We ran MACE-MPA-0 (machine-learned potential) on Cd2In3ScO8 [R-3m, no. 166] (remark: without LO-TO splitting) and found that its top zone-centre optical mode is 574 cm⁻¹.
When Tl2ZnCl4 [P21, no. 4] is calculated with PET-OMat-S (machine-learned potential), the compression modulus is 8 GPa.
We ran HSE06@PBE on Cs2PdI2F4 [C2/m] (+2.4% biaxial strain in the (010) plane) and found that its theoretical band gap E_g is 1.52 eV.
When PbBrI [P3m1] (+0.8% biaxial strain in the (0001) plane) is calculated with rev-vdW-DF2 (remark: without LO-TO splitting), the top zone-centre optical mode is 114 cm⁻¹.